Relaxed structures from a DFT study of Ag on Ge's site at the 30° Shockley partial in Ge (Fd-3m)

They can include metastable forms and reference structures, such as a clean host or a free molecule. Learned potentials proposed many of the starting structures, and made any amorphous part.

The defect in the dipole's cell (AgGe575, charge -1), relaxed in r2SCAN:
576
Lattice="21.4749 -19.7064 0.976 20.3655 19.7064 -0.8394 0 0 16.0607" pbc="T T T"
Ge 12.515 9.426 -0.336
Ge 28.79 10.228 -0.26
Ge 17.228 6.148 -0.16
Ge 26.532 6.933 -0.157
Ge 26.489 9.388 -0.184
Ge 14.854 10.243 -0.213
Ge 14.876 12.716 -0.189
Ge 17.277 3.689 -0.09
Ge 24.246 3.676 -0.065
Ge 24.212 6.13 -0.122
Ge 19.552 6.958 -0.129
Ge 19.53 9.417 -0.145
Ge 21.852 10.23 -0.139
Ge 21.855 12.689 -0.112
Ge 17.218 13.522 -0.124
Ge 24.172 13.506 -0.138
Ge 24.204 15.964 -0.074
Ge 21.94 2.859 -0.048
Ge 17.274 15.984 -0.046
Ge 19.616 16.809 -0.021
Ge 19.741 -0.416 0.087
Ge 15.196 0.406 0.074
Ge 22.038 0.403 0.066
Ge 12.932 -0.429 0.154
Ge 12.968 -2.901 0.286
Ge 26.89 -2.861 0.271
Ge 29.329 -6.949 0.425
Ge 10.749 -6.304 0.46
Ge 31.662 -6.086 0.526
Ge 10.74 -3.897 0.459
Ge 31.666 -3.59 0.465
Ge 8.418 -7.041 0.595
Ge 6.141 -2.9 0.705
Ge 34.031 -2.809 0.868
Ge 6.2 -0.414 0.879
Ge 3.944 0.424 0.976
Ge 41.282 -0.424 1.111
Ge 38.995 0.421 1.171
Ge 4.231 2.884 1.201
Ge 34.215 -0.35 1.349
Ge 6.601 3.686 1.282
Ge 34.558 3.768 1.433
Ge 6.65 6.154 1.367
Ge 34.618 6.208 1.521
Ge 32.241 3.115 1.602
Ge 8.998 6.941 1.58
Ge 11.348 10.274 1.641
Ge 13.714 6.139 1.748
Ge 30.034 6.932 1.73
Ge 29.969 9.395 1.713
Ge 9.597 -0.656 1.795
Ge 11.433 2.81 1.754
Ge 13.753 3.672 1.834
Ge 27.72 6.106 1.84
Ge 16.043 6.962 1.831
Ge 16.031 9.427 1.808
Ge 25.326 10.214 1.827
Ge 25.319 12.666 1.848
Ge 18.459 2.864 1.942
Ge 25.437 2.86 1.937
Ge 27.759 3.646 1.934
Ge 20.772 3.679 1.949
Ge 20.722 6.136 1.888
Ge 23.04 6.947 1.881
Ge 23.012 9.402 1.864
Ge 18.361 10.239 1.858
Ge 18.374 12.702 1.887
Ge 20.702 13.516 1.905
Ge 30.091 -0.367 2.037
Ge 25.541 0.401 2.025
Ge 20.75 15.976 1.978
Ge 23.074 16.803 1.958
Ge 16.285 -0.418 2.135
Ge 23.245 -0.421 2.06
Ge 11.746 0.383 2.134
Ge 18.584 0.409 2.094
Ge 18.75 -16.811 2.185
Ge 21.078 -15.987 2.168
Ge 21.141 -13.528 2.241
Ge 21.066 -3.691 2.209
Ge 16.421 -2.874 2.225
Ge 23.377 -2.877 2.215
Ge 16.546 -12.678 2.288
Ge 23.468 -12.71 2.26
Ge 16.538 -10.229 2.325
Ge 23.483 -10.248 2.293
Ge 18.845 -9.415 2.286
Ge 25.813 -9.433 2.342
Ge 18.817 -6.962 2.276
Ge 25.801 -6.969 2.324
Ge 14.176 -6.164 2.345
Ge 21.127 -6.147 2.267
Ge 14.129 -3.71 2.291
Ge 28.089 -3.673 2.324
Ge 32.204 0.777 2.318
Ge 28.13 -6.14 2.403
Ge 9.581 -3.013 2.434
Ge 30.413 -2.799 2.397
Ge 30.494 -10.277 2.511
Ge 11.905 -9.464 2.455
Ge 11.884 -7.024 2.477
Ge 32.839 -6.944 2.571
Ge 7.26 -6.227 2.616
Ge 7.278 -3.786 2.657
Ge 35.184 -6.146 2.781
Ge 7.576 0.372 2.803
Ge 35.221 -3.672 2.864
Ge 37.595 -2.886 2.944
Ge 2.826 -0.43 2.977
Ge 0.542 0.416 3.036
Ge 37.864 -0.426 3.17
Ge 35.605 0.42 3.268
Ge 7.8 2.822 3.271
Ge 35.648 2.904 3.424
Ge 33.525 7.087 3.55
Ag 31.029 3.845 3.624
Ge 10.178 6.081 3.624
Ge 10.172 3.584 3.687
Ge 31.281 6.261 3.731
Ge 12.513 6.941 3.727
Ge 12.516 9.427 3.679
Ge 28.805 10.217 3.735
Ge 26.531 6.946 3.83
Ge 26.493 9.399 3.82
Ge 14.852 10.248 3.802
Ge 14.869 12.724 3.826
Ge 28.875 2.735 3.942
Ge 14.948 2.855 3.886
Ge 17.271 3.68 3.927
Ge 24.262 3.672 3.941
Ge 17.222 6.141 3.856
Ge 24.218 6.129 3.883
Ge 19.547 6.955 3.885
Ge 19.529 9.415 3.867
Ge 21.852 10.23 3.872
Ge 21.862 12.69 3.899
Ge 17.211 13.525 3.897
Ge 24.182 13.507 3.872
Ge 24.225 15.967 3.935
Ge 28.815 0.315 4.013
Ge 21.956 2.862 3.965
Ge 17.259 15.988 3.977
Ge 19.6 16.81 3.999
Ge 26.571 -0.492 4.086
Ge 19.795 -0.408 4.091
Ge 15.072 0.402 4.123
Ge 22.092 0.407 4.069
Ge 22.215 -16.818 4.165
Ge 17.601 -15.977 4.215
Ge 24.556 -15.989 4.191
Ge 17.601 -3.683 4.233
Ge 24.534 -3.735 4.247
Ge 19.901 -2.862 4.206
Ge 12.765 -0.456 4.232
Ge 17.67 -13.521 4.284
Ge 24.621 -13.528 4.271
Ge 19.986 -12.708 4.259
Ge 26.961 -12.716 4.34
Ge 19.99 -10.251 4.293
Ge 15.403 -9.386 4.345
Ge 22.308 -9.44 4.298
Ge 22.281 -6.986 4.285
Ge 15.365 -6.946 4.34
Ge 24.598 -6.182 4.315
Ge 17.666 -6.132 4.286
Ge 12.971 -2.904 4.309
Ge 26.84 -2.918 4.293
Ge 13.111 -10.207 4.43
Ge 26.987 -10.245 4.366
Ge 29.332 -6.945 4.44
Ge 29.326 -9.43 4.488
Ge 10.703 -6.179 4.484
Ge 31.669 -6.088 4.538
Ge 10.684 -3.715 4.491
Ge 31.679 -3.593 4.472
Ge 8.414 -7.038 4.601
Ge 6.185 -2.931 4.709
Ge 6.398 -0.463 4.824
Ge 34.053 -2.816 4.868
Ge 4.096 0.404 4.939
Ge 32.251 0.763 4.915
Ge 34.381 -0.363 5.246
Ge 41.217 -0.423 5.167
Ge 38.93 0.421 5.236
Ge 4.253 2.875 5.202
Ge 6.615 3.677 5.275
Ge 34.517 3.804 5.447
Ge 6.66 6.148 5.371
Ge 34.618 6.236 5.545
Ge 9.004 6.941 5.589
Ge 32.196 3.098 5.679
Ge 30.003 6.983 5.707
Ge 29.954 9.429 5.739
Ge 11.347 10.277 5.656
Ge 11.404 2.792 5.784
Ge 13.703 6.126 5.767
Ge 27.703 6.113 5.816
Ge 16.036 6.954 5.845
Ge 16.028 9.421 5.819
Ge 25.323 10.212 5.836
Ge 30.247 -0.354 5.916
Ge 13.737 3.654 5.854
Ge 27.687 3.651 5.864
Ge 20.723 6.136 5.899
Ge 23.04 6.946 5.885
Ge 23.01 9.401 5.874
Ge 18.361 10.233 5.87
Ge 18.379 12.696 5.897
Ge 25.312 12.662 5.867
Ge 20.707 13.515 5.914
Ge 18.462 2.865 5.953
Ge 25.393 2.857 5.976
Ge 20.774 3.679 5.959
Ge 20.758 15.975 5.983
Ge 23.085 16.804 5.962
Ge 16.323 -0.419 6.101
Ge 23.212 -0.426 6.117
Ge 18.612 0.41 6.076
Ge 25.498 0.399 6.09
Ge 18.737 -16.81 6.201
Ge 21.069 -15.985 6.186
Ge 21.061 -3.694 6.23
Ge 16.426 -2.875 6.232
Ge 23.37 -2.88 6.234
Ge 21.135 -13.526 6.261
Ge 16.554 -12.673 6.316
Ge 23.462 -12.705 6.28
Ge 16.537 -10.225 6.345
Ge 23.483 -10.244 6.311
Ge 18.845 -9.415 6.308
Ge 18.814 -6.962 6.299
Ge 25.806 -6.963 6.339
Ge 21.124 -6.149 6.287
Ge 14.135 -3.713 6.314
Ge 28.102 -3.662 6.334
Ge 11.572 0.356 6.257
Ge 11.903 -9.465 6.442
Ge 25.814 -9.429 6.362
Ge 11.889 -7.028 6.445
Ge 14.181 -6.166 6.354
Ge 28.139 -6.134 6.419
Ge 30.438 -2.788 6.4
Ge 30.496 -10.278 6.524
Ge 32.836 -6.942 6.59
Ge 7.252 -6.232 6.631
Ge 9.548 -3.003 6.582
Ge 7.255 -3.795 6.703
Ge 35.178 -6.141 6.801
Ge 35.213 -3.665 6.89
Ge 2.894 -0.427 6.932
Ge 7.39 0.41 6.926
Ge 37.578 -2.874 6.97
Ge 0.608 0.416 7.003
Ge 37.724 -0.403 7.228
Ge 9.527 -0.65 7.257
Ge 35.418 0.467 7.339
Ge 7.764 2.844 7.302
Ge 35.62 2.936 7.442
Ge 10.169 6.086 7.642
Ge 33.432 7.011 7.575
Ge 10.153 3.591 7.707
Ge 31.133 6.171 7.715
Ge 12.508 6.942 7.743
Ge 12.516 9.427 7.692
Ge 28.778 10.247 7.747
Ge 31.126 3.711 7.761
Ge 26.521 6.938 7.826
Ge 26.483 9.393 7.831
Ge 14.855 10.244 7.813
Ge 14.877 12.717 7.834
Ge 29.059 0.445 7.949
Ge 14.964 2.855 7.898
Ge 28.84 2.891 7.893
Ge 17.278 3.688 7.939
Ge 17.228 6.147 7.869
Ge 24.204 6.13 7.895
Ge 19.552 6.958 7.899
Ge 19.53 9.417 7.882
Ge 21.852 10.23 7.886
Ge 21.855 12.689 7.916
Ge 17.22 13.522 7.904
Ge 24.172 13.506 7.888
Ge 21.927 2.857 7.99
Ge 24.226 3.676 7.966
Ge 17.276 15.984 7.98
Ge 24.205 15.964 7.954
Ge 19.618 16.808 8.007
Ge 19.738 -0.418 8.122
Ge 26.755 -0.413 8.066
Ge 15.197 0.406 8.105
Ge 22.035 0.401 8.101
Ge 22.231 -16.818 8.169
Ge 17.596 -15.977 8.228
Ge 24.571 -15.992 8.194
Ge 19.885 -2.873 8.224
Ge 12.933 -0.429 8.185
Ge 17.674 -13.52 8.309
Ge 24.629 -13.531 8.279
Ge 19.99 -12.703 8.281
Ge 26.969 -12.725 8.35
Ge 20 -10.244 8.311
Ge 22.318 -9.426 8.316
Ge 22.3 -6.967 8.3
Ge 24.621 -6.151 8.329
Ge 17.639 -6.149 8.305
Ge 17.583 -3.693 8.251
Ge 24.565 -3.691 8.261
Ge 12.968 -2.9 8.318
Ge 26.886 -2.864 8.301
Ge 26.99 -10.253 8.379
Ge 13.054 -10.248 8.448
Ge 15.363 -9.427 8.364
Ge 15.334 -6.977 8.36
Ge 29.327 -9.434 8.504
Ge 29.329 -6.95 8.458
Ge 10.748 -6.303 8.491
Ge 10.739 -3.896 8.49
Ge 31.664 -3.589 8.494
Ge 8.412 -7.028 8.615
Ge 31.663 -6.087 8.557
Ge 6.141 -2.9 8.731
Ge 34.036 -2.825 8.904
Ge 6.2 -0.414 8.907
Ge 3.944 0.424 9.005
Ge 41.286 -0.424 9.135
Ge 39.001 0.42 9.192
Ge 4.234 2.882 9.227
Ge 6.603 3.684 9.31
Ge 34.257 -0.375 9.369
Ge 6.652 6.152 9.397
Ge 34.557 3.773 9.512
Ge 34.586 6.212 9.563
Ge 9 6.94 9.61
Ge 29.957 7.023 9.712
Ge 29.941 9.457 9.732
Ge 11.349 10.272 9.671
Ge 9.597 -0.655 9.824
Ge 11.432 2.811 9.783
Ge 32.258 2.996 9.767
Ge 13.715 6.139 9.778
Ge 27.67 6.15 9.843
Ge 16.031 9.428 9.836
Ge 25.322 10.214 9.849
Ge 13.752 3.673 9.863
Ge 27.698 3.695 9.911
Ge 20.72 6.136 9.917
Ge 23.037 6.95 9.904
Ge 16.044 6.963 9.86
Ge 23.008 9.404 9.892
Ge 18.363 10.239 9.887
Ge 18.375 12.701 9.916
Ge 25.317 12.667 9.875
Ge 20.704 13.515 9.934
Ge 30.08 -0.393 10.045
Ge 18.45 2.864 9.975
Ge 25.406 2.865 9.971
Ge 20.761 3.68 9.983
Ge 20.752 15.975 10.007
Ge 23.076 16.8 9.988
Ge 23.248 -0.418 10.097
Ge 18.581 0.409 10.126
Ge 25.547 0.409 10.056
Ge 18.757 -16.813 10.204
Ge 21.084 -15.987 10.191
Ge 21.067 -3.69 10.241
Ge 23.379 -2.872 10.246
Ge 16.282 -0.419 10.167
Ge 11.745 0.383 10.164
Ge 21.146 -13.529 10.274
Ge 16.529 -12.687 10.33
Ge 23.471 -12.71 10.292
Ge 23.485 -10.248 10.325
Ge 18.839 -9.419 10.32
Ge 18.814 -6.965 10.309
Ge 21.126 -6.147 10.299
Ge 14.127 -3.711 10.323
Ge 16.419 -2.875 10.257
Ge 16.528 -10.237 10.359
Ge 25.814 -9.433 10.374
Ge 25.8 -6.969 10.355
Ge 14.172 -6.164 10.377
Ge 28.128 -6.145 10.436
Ge 28.084 -3.68 10.352
Ge 30.403 -2.817 10.43
Ge 32.233 0.635 10.382
Ge 30.496 -10.28 10.541
Ge 11.897 -9.46 10.486
Ge 11.882 -7.022 10.511
Ge 9.579 -3.012 10.464
Ge 32.843 -6.947 10.601
Ge 7.256 -6.221 10.642
Ge 7.275 -3.782 10.686
Ge 35.191 -6.158 10.81
Ge 7.574 0.371 10.833
Ge 35.236 -3.69 10.894
Ge 37.606 -2.892 10.974
Ge 2.828 -0.432 11.007
Ge 0.544 0.413 11.064
Ge 37.889 -0.433 11.196
Ge 35.633 0.405 11.294
Ge 7.8 2.82 11.301
Ge 35.707 2.891 11.458
Ge 33.433 7.012 11.593
Ge 10.171 3.583 11.717
Ge 31.092 3.894 11.701
Ge 10.178 6.08 11.654
Ge 31.093 6.299 11.725
Ge 12.517 9.425 11.71
Ge 12.513 6.94 11.757
Ge 14.854 10.244 11.832
Ge 28.789 10.241 11.77
Ge 14.944 2.856 11.917
Ge 28.866 2.892 11.911
Ge 17.222 6.143 11.887
Ge 24.204 6.137 11.915
Ge 19.549 6.956 11.917
Ge 26.512 6.961 11.863
Ge 19.529 9.416 11.898
Ge 26.482 9.412 11.852
Ge 21.853 10.23 11.905
Ge 14.873 12.717 11.859
Ge 21.862 12.69 11.931
Ge 17.214 13.521 11.928
Ge 24.184 13.503 11.904
Ge 28.907 0.42 12.034
Ge 21.945 2.862 11.999
Ge 17.265 3.682 11.959
Ge 24.247 3.681 11.976
Ge 17.265 15.983 12.01
Ge 24.226 15.964 11.966
Ge 19.604 16.806 12.03
Ge 19.791 -0.413 12.122
Ge 26.64 -0.412 12.116
Ge 22.089 0.407 12.101
Ge 22.224 -16.82 12.188
Ge 17.642 -15.978 12.24
Ge 24.563 -15.991 12.218
Ge 19.895 -2.869 12.237
Ge 15.069 0.403 12.154
Ge 17.677 -13.521 12.316
Ge 24.627 -13.529 12.301
Ge 19.992 -12.702 12.29
Ge 19.998 -10.243 12.324
Ge 22.317 -9.426 12.328
Ge 22.295 -6.968 12.316
Ge 24.616 -6.154 12.345
Ge 17.651 -6.149 12.317
Ge 17.593 -3.695 12.264
Ge 24.561 -3.695 12.278
Ge 12.968 -2.902 12.339
Ge 26.875 -2.861 12.32
Ge 12.762 -0.455 12.263
Ge 26.965 -12.717 12.37
Ge 26.99 -10.246 12.396
Ge 15.369 -9.422 12.377
Ge 15.346 -6.972 12.371
Ge 13.069 -10.263 12.461
Ge 29.329 -9.431 12.519
Ge 29.336 -6.947 12.47
Ge 10.699 -6.174 12.516
Ge 10.681 -3.712 12.522
Ge 31.685 -3.596 12.504
Ge 8.406 -7.021 12.635
Ge 31.674 -6.091 12.568
Ge 6.184 -2.933 12.742
Ge 34.076 -2.848 12.901
Ge 6.397 -0.464 12.857
Ge 32.309 0.63 12.938
Ge 4.094 0.403 12.971
Ge 41.223 -0.427 13.199
Ge 4.252 2.873 13.233
Ge 34.451 -0.415 13.281
Ge 38.938 0.416 13.27
Ge 6.614 3.676 13.306
Ge 6.66 6.147 13.402
Ge 34.591 3.775 13.481
Ge 32.296 2.987 13.562
Ge 34.597 6.212 13.571
Ge 9.005 6.938 13.62
Ge 11.347 10.274 13.687
Ge 11.402 2.793 13.815
Ge 13.703 6.127 13.799
Ge 29.961 7.02 13.777
Ge 29.945 9.453 13.771
Ge 13.734 3.655 13.886
Ge 27.706 3.696 13.924
Ge 20.725 6.137 13.933
Ge 27.672 6.15 13.867
Ge 23.043 6.949 13.928
Ge 16.036 6.955 13.878
Ge 16.028 9.422 13.853
Ge 23.009 9.402 13.91
Ge 18.362 10.233 13.903
Ge 25.325 10.209 13.879
Ge 18.379 12.695 13.93
Ge 25.313 12.661 13.903
Ge 20.708 13.514 13.947
Ge 30.267 -0.361 13.964
Ge 18.458 2.865 13.983
Ge 25.411 2.868 13.992
Ge 20.769 3.681 13.993
Ge 20.759 15.974 14.017
Ge 23.086 16.802 13.995
Ge 16.32 -0.42 14.13
Ge 23.223 -0.417 14.143
Ge 18.609 0.411 14.105
Ge 25.513 0.412 14.121
Ge 18.77 -16.817 14.227
Ge 21.091 -15.986 14.212
Ge 21.144 -13.526 14.288
Ge 16.537 -12.684 14.338
Ge 23.468 -12.703 14.307
Ge 23.487 -10.241 14.339
Ge 18.841 -9.418 14.336
Ge 18.813 -6.964 14.328
Ge 21.125 -6.147 14.316
Ge 14.133 -3.714 14.342
Ge 21.065 -3.69 14.258
Ge 16.424 -2.876 14.262
Ge 23.376 -2.872 14.265
Ge 11.57 0.357 14.288
Ge 16.53 -10.234 14.373
Ge 25.817 -9.426 14.39
Ge 25.809 -6.96 14.368
Ge 14.178 -6.167 14.383
Ge 28.14 -6.132 14.446
Ge 28.103 -3.66 14.363
Ge 30.437 -2.798 14.429
Ge 11.899 -9.466 14.475
Ge 11.887 -7.029 14.472
Ge 30.496 -10.281 14.555
Ge 32.837 -6.945 14.622
Ge 9.547 -3.001 14.613
Ge 7.252 -6.234 14.673
Ge 7.254 -3.796 14.74
Ge 35.182 -6.153 14.836
Ge 35.219 -3.682 14.931
Ge 37.581 -2.88 15.001
Ge 2.894 -0.428 14.965
Ge 0.607 0.414 15.038
Ge 7.388 0.41 14.958
Ge 9.526 -0.649 15.289
Ge 37.732 -0.41 15.265
Ge 7.762 2.844 15.335
Ge 35.431 0.458 15.391
Ge 35.682 2.925 15.469
Ge 31.17 3.676 15.619
Ge 33.437 7.004 15.605
Ge 10.152 3.591 15.739
Ge 10.169 6.086 15.674
Ge 31.147 6.138 15.719
Ge 12.507 6.942 15.774
Ge 14.963 2.855 15.929
Ge 28.881 2.896 15.926
Ge 29.073 0.449 15.991
Ge 26.765 -0.409 16.099
Ge 22.232 -16.819 16.205
Ge 17.634 -15.98 16.248
Ge 24.571 -15.993 16.227
Ge 17.678 -13.521 16.328
Ge 24.629 -13.531 16.309
Ge 19.993 -12.701 16.303
Ge 20.002 -10.242 16.337
Ge 22.32 -9.424 16.343
Ge 22.302 -6.965 16.329
Ge 17.64 -6.148 16.334
Ge 17.584 -3.693 16.279
Ge 24.569 -3.689 16.291
Ge 19.886 -2.871 16.252
Ge 26.969 -12.725 16.379
Ge 26.99 -10.253 16.408
Ge 15.364 -9.428 16.392
Ge 15.335 -6.978 16.388
Ge 24.623 -6.148 16.359
Ge 13.056 -10.254 16.475
Ge 29.326 -9.433 16.532
